Simulation summary

RPBE//r2SCAN+rVV10 run on F-covered Nb(110) (3.3 F atoms per nm² on the terrace), etch step *NbF2 + *F → NbF3(g) (the Nb is an adatom, and takes F from the terrace), lateral cell area of 1.23 nm² (remark: not checked against measurements; the open-shell product is less sure) finished: Ea,overall (largest rise from any state to a later one, incl. desorption) = 2.86 eV
HISS + transition-state theory with a kT/h prefactor run on a Ga dangling bond (backed by three N) near the interface of SiO2 on the polar faces of GaN, 0.7 Å into the GaN from interface 1, the Ga face, (0001), of GaN against SiO2, total charge 0, reaction: among the atoms of Ga• + HF, a step that breaks N-Ga, Ga-F and O-H and forms Ga-H, Ga-F and Ga-O (remark: one path at one site in one model; a more direct path may be much lower; more than one step, with one saddle converged; not checked against measurements) finished: log10(kf/s⁻¹) with zero-point energy correction at 125 °C = -10.0, log10(kf/s⁻¹) with zero-point energy correction at 400 °C = -0.4, log10 of the ZPE-corrected reverse rate constant in s⁻¹ at 125 °C = 5.0, log10 of the ZPE-corrected reverse rate constant in s⁻¹ at 400 °C = 8.5